DFT results

| Formula | System | Functional | Remark | Ferroelectric modulation of the two-interface mean electron barrier (P↑ minus P↓) [eV] |
|---|---|---|---|---|
| a shorted capacitor of polar (Pca21) Hf0.5Zr0.5O2 (111) between Rh(111) electrodes | 6 cation planes thick, ordered alloy, fcc Rh strained to fit the film, abrupt single-domain model, polarization counted from cubic fluorite, with 1/2 N added for each outermost cation at its top interface | TASK on r²SCAN+rVV10 geometries | not checked against measurements | -0.20 |